Computed values

[optPBE-vdW] HgO (space group P3221), Co substituting for Hg, 8.33% Co (remark: doubtful: the moment doesn't fit the electron count, so bands are partly filled on this k-mesh): net spin magnetization integrated over the cell = 3.26 Bohr magnetons, maximum spin magnetic moment on a single atom = 2.540 Bohr magnetons
[HSE12s] L21 SnNi2Nb, (110) slab, 6.5 Å thick film (remark: doubtful: it includes the strain energy of another functional's geometry): surface energy per unit area = 1.9 J/m²
[PBEsol+DMFT] FeKS3 (space group R-3m, #166): highest long-lived on-site d-electron moment in the paramagnetic (PM) phase = 0.474 Bohr magnetons, maximum instantaneous local moment of a d shell = 1.789 Bohr magnetons
[TASK] hexagonal GaInO3, point defect W_{In}, 1 of 8 replaced: net spin magnetization integrated over the cell = 2.938 Bohr magnetons, maximum spin magnetic moment on a single atom = 2.368 Bohr magnetons
[r2SCAN+SOC] ZnLaSi (space group P-6m2, #187), (11-20) slab, 16.7 Å thick film: work function = 3.4 eV
[DFT (r2SCAN)] Pd2HfSi2 (space group I4/mmm, #139), neutral point defect Si_{Pd}, calculated in a cell of 25 atoms: mean radial shift ⟨Δr⟩ of the defect's first neighbours (negative if inward) = 0.083 Å, largest displacement of a host atom = 0.165 Å
[hybrid DFT (HSE06)] AgBa2 (space group P31m, #157), neutral point defect V_{Ba} (4-fold site), calculated in a cell of 27 atoms: D(E) averaged from about 0.4 eV below to about 0.4 eV above E_F = 0.913 states/eV per atom
[TASK] InSrClBr2 (space group P2_1/m, #11): calculated lowest direct band-gap energy E_dir = 4.636 eV
[PET-MAD-S 1.6 (machine-learned potential)] PdAu4Ag4 (space group I4/mmm): isotropic shear modulus μ (Hill approximation) = 29.42 GPa, Hill Young's modulus E_H = 80.99 GPa, C11 = 152.4 GPa, C12 = 77.23 GPa, C13 = 97.52 GPa, C33 = 132.2 GPa
[HSE12s+SOC] TaMoW2B2 (space group Cmmm): calculated band-gap energy = 0.0 eV
[hybrid DFT (HSE06)] Ni2W (space group Immm, #71) (remark: doubtful: it includes the strain energy of another functional's geometry): formation energy from the elements = 0.1 eV per atom
[DFT (r2SCAN)] α-VAgO3 (space group C2/c, #15), (001) slab, 10.6 Å thick film: calculated band-gap energy = 2.2 eV
[hybrid DFT (HSE06)] CuMgBa (space group P4/nmm, #129), neutral point defect V_{Mg}, calculated in a cell of 24 atoms: D(E) averaged from about 0.4 eV below to about 0.4 eV above E_F = 0.611 states/eV per atom
[DFT (r2SCAN)] CuRbCl3 (space group I4/mcm, #140), (100) slab, 7.0 Å thick film: mean nearest-neighbour distance = 2.448 Å, slab thickness between the outermost nuclei = 6.431 Å, shortest nearest-neighbor distance = 2.167 Å
[rVV10] HfZrTaS6 (space group P3m1), Nb substituting for Ta, 1 in 4: D(E) averaged from about 0.4 eV below to about 0.4 eV above E_F = 0.294 states/eV per atom
[DFT (r2SCAN)] VTi3CN3 (space group R3m, #160): formation energy from the elements = -1.6 eV per atom
[HISS] CoSeBr (space group Pmmn, #59), sheet, 1-layer (remark: doubtful: the run may have ended in a false, metastable or unconverged electronic or spin state): magnetic moment = 0.0 μB per atom
[HISS] WNbSi2C4 (space group P3m1, #156), (11-20) slab, 6.3 Å thick film: D(E) averaged from about 0.2 eV below to about 0.2 eV above E_F = 0.136 states/eV per atom
[OFR2] ReRa2AgS5O (space group I4mm, #107): formation energy from the elements = -1.1 eV per atom
[rev-vdW-DF2] SnPdAuAg (space group F-43m, #216): D(E) averaged from about 0.2 eV below to about 0.2 eV above E_F = 0.398 states/eV per atom, Fermi velocity averaged over the Fermi surface = 8.256 10⁵ m/s
[HSE06@PBE] LiIO3 (space group P63), (10-10) surface, 4.7 Å film: E_vac − E_CBM = 1.5 eV
[PET-OMat-S (machine-learned potential)] CaIn2Ga2 (space group I4/mmm), (100) surface, 4.6 Å film: surface energy per unit area = 0.5 J/m²
[PET-OMat-S (machine-learned potential)] ZnAu2Ni (space group P4mm, #99): cell volume per atom = 15 A^3/atom
[DFT (PBEsol)] double perovskite TiLa2MgO6, point defect Ce_{La}, 1 of 8 replaced: length of lattice vector a = 5.516 Å, unit-cell parameter b = 5.580 Å, c = 9.555 Å, average distance from the impurity site to the 8 nearest atoms = 2.528 Å, volumetric strain based on volume per atom = -0.196 %
[vdW-DF3-opt1] HgZn2SSe2 (space group I-4m2), neutral S interstitial, 30-atom cell, from the pure elements (remark: doubtful: it includes the strain energy of another functional's geometry): formation energy E_f = 0.9 eV
[DFT (r2SCAN)] MnFeCo3Ni3 (space group C2/m) (remark: doubtful): formation energy from the elements = -0.1 eV per atom
[HSE03] Bi2O2Te (space group I4/mmm, #139): D(E) averaged from about 0.4 eV below to about 0.4 eV above E_F = 0.032 states/eV per atom
[HSE12s] AuNb3 (space group Pm-3n, #223): D(E) averaged from about 0.4 eV below to about 0.4 eV above E_F = 1.054 states/eV per atom
[DFT (r2SCAN)] AlGaNiRu (space group Pmmm, #47), point defect Sn_{Al}, 1 of 8 replaced: substitution energy = 2.2 eV
[hybrid DFT (HSE06)] Au5Y4La, (110) film, thickness ≈ 10 Å, Ag substituted for the outermost Au: calculated band-gap energy = 0.0 eV
[HISS+SOC] CsI2Br (space group Pnma, #62), (001) slab, 14.5 Å thick film (remark: doubtful: it includes the strain energy of another functional's geometry): surface energy per unit area = 0.1 J/m²
[hybrid DFT (HSE06)] Ti3TaW4 (space group Cmm2) (remark: doubtful: it includes the strain energy of another functional's geometry): formation energy from the elements = 0.0 eV per atom